First-principles data

According to DFT-r2SCAN, the (10-14) surface of NaNbS2 (P63/mmc) (ending in S over S) has a surface energy of 1.24 J/m².
According to DFT-r2SCAN, a random solid solution of Hf₀.₉₃₈Mo₀.₀₆₂O₂ (P2₁/c) has a mixing energy of 4.6 meV/atom, an interaction parameter of 0.234 eV per shared site, a net spin moment of 0.04 μB/atom, a density of 9.90 g/cm³ and a volume above Vegard's law of 0.1 %.
According to DFT-HSE06, S migration by the vacancy mechanism in SiC (4H, on Si's site, paired with a vacancy of Si, charge -2) (remark: this method missed its lab check) has a migration barrier (within the (0 0 1) plane) of 4.64 eV.
At the r2SCAN+rVV10 level, a random alloy of PtTe0.48S1.52 (P-3m1) shows a mixing energy of 43.7 meV/atom, an interaction parameter of 0.359 eV per shared site, a density of 7.97 g/cm³ and a volume above Vegard's law of 5.4 %.
At the r2SCAN+rVV10 level, the (001) surface of BaYAuTeSe2 (Cmcm) (ending in half a plane of BaAuTe over Se) shows an outer atoms move out from slab middle (Ba) of -0.76 Å, an outer atoms move out from slab middle (Te) of 0.54 Å and an outer atoms move out from slab middle (Au) of -0.48 Å.
At the DFT-HSE06 level, Oᵢ in monoclinic ZnTi(BO₃)₂ (P2₁/c) shows a transition level above valence band (+2/0) of 0.89 eV, a transition level below conduction band (+2/0) of 3.49 eV, a transition level above valence band (0/-2) of 2.43 eV and a transition level below conduction band (0/-2) of 1.96 eV.
According to r2SCAN+rVV10 with HSE06 band edges, V_Sc in monoclinic Rb₂TbScTe₄ (P2/m) (remark: further charges may be stable; 4f levels left out) has a transition level above valence band (+1/-2) of 0.55 eV, a transition level below conduction band (+1/-2) of 1.17 eV, a transition level above valence band (-2/-3) of 0.96 eV and a transition level below conduction band (-2/-3) of 0.76 eV.
According to r2SCAN with HSE06 band edges, S vacancy in La3MgAlS7 (P63) (site 6c at 0.1 0.58 0.27) has a zero phonon line (hole capture at charge 0) of 2.03 eV, a relaxation energy (hole capture at charge 0) of 0.80 eV, a mean phonon energy (hole capture at charge 0) of 34 meV, a lower bound on the Huang Rhys factor (hole capture at charge 0) of 23.4, a classical barrier to nonradiative capture (hole capture at charge 0) of 0.48 eV and an emission peak if radiative (hole capture at charge 0) of 1.24 eV.
According to r2SCAN with HSE06 band edges, Oᵢ in monoclinic RbGaCr₂O₈ (C2/m) (remark: further charges may be stable) has a transition level above valence band (+1/0) of 1.71 eV, a transition level below conduction band (+1/0) of 2.05 eV, a transition level above valence band (0/-1) of 3.38 eV and a transition level below conduction band (0/-1) of 0.39 eV.
According to DFT-HSE06, V_Mg in tetragonal MgBeSn₂P₄ (I-4) (remark: further charges may be stable) has a transition level above valence band (+2/+1) of 0.49 eV, a transition level below conduction band (+2/+1) of 1.38 eV, a transition level above valence band (+1/0) of 0.79 eV, a transition level below conduction band (+1/0) of 1.08 eV, a transition level above valence band (0/-2) of 1.10 eV and a transition level below conduction band (0/-2) of 0.78 eV.
According to DFT-HSE06, N vacancy in C8H4F3N (P21/c) has a transition level above valence band (+1/0) of 1.03 eV, a transition level below conduction band (+1/0) of 3.74 eV, a transition level above valence band (0/-1) of 4.57 eV and a transition level below conduction band (0/-1) of 0.20 eV.
According to DFT-r2SCAN, MgZn2-type TiZn₂(10-11) (top layer a half layer of Ti, then 2 Zn and, on the other side, top layer a half layer of Ti, then TiZn) has a mean surface energy of 1.82 J/m² and a mean tensile surface stress averaged over directions of 1.4 N/m.